Formula  Case  Method  Remark  Result
otherwise H-covered 4H-SiC(0001)  reaction H(g) + F* → HF(g) (abstraction by a radical) at a surface Si atom, a neighbouring Si bears H, 0.98 nm² cell  HSE06-D3(BJ)//r²SCAN+rVV10  r2SCAN+rVV10 missed its lab check on barriers  ΔE‡ (from the adsorbed state) 1.50 eV; transition-state energy relative to the separated reactants 1.47 eV; Eb,rev referenced to the adsorbed products 0.97 eV; overall kinetic barrier for reaction and desorption (largest cumulative climb between any state and a later one) 1.50 eV
pristine TiN(100)  reaction [C2H6N]* + Mo(PhEt)2 → [C2H6N]Mo(PhEt)* + PhEt (Mo(PhEt)2 = bis(ethylbenzene)molybdenum) at a full inhibitor layer of bis(dimethylamino)dimethylsilane (bound by SiMe2(NMe2)2 → SiC4H12N* + C2H6N*; 1.1 per nm²), supercell area 1.78 nm², p_gas = 10 Pa  transition-state theory on r²SCAN+rVV10  not checked against measurements; a structure isn't fully relaxed; from a constrained structure, not a true saddle; the true top may be higher; with estimated vibrations  base-10 logarithm of the per-site net rate in s⁻¹ at 150 °C, assuming no competing reactions -17.3; base-10 logarithm of the per-site net rate in s⁻¹ at 250 °C, assuming no competing reactions -14.4; base-10 logarithm of the per-site net rate in s⁻¹ at 350 °C, assuming no competing reactions -12.3
Si replacing In, plus added H, near the interface of an amorphous HfO₂ layer on amorphous In₂O₃  3.1 angstroms inside the In₂O₃ (amorphous) from interface 1  r2SCAN  one site in one model; includes a wider rearrangement of the stack; not checked against measurements  E_bind of H (isolated-atom reference, positive = stable against loss of the atom), same charge +2 with and without the atom 4.72 eV; binding energy Eb referenced to an isolated H atom, positive for a bound state, for the Fermi level at the valence band maximum of amorphous In₂O₃ 4.85 eV; energy released on binding a free H atom, with the Fermi level at mid-gap of amorphous In₂O₃ 4.18 eV; energy released on binding a free H atom, with the Fermi level at the conduction-band minimum of amorphous In₂O₃ 3.54 eV
3-layer stack of GaS in AbbA CaaC AccA stacking  site letters run upward through the stack, cations lowercase and anions uppercase  LDA  not checked against measurements  separation of the closest atomic planes of layers 1 and 2 (numbered bottom to top) 3.009 Å; separation of the closest atomic planes of layers 2 and 3 (numbered bottom to top) 3.054 Å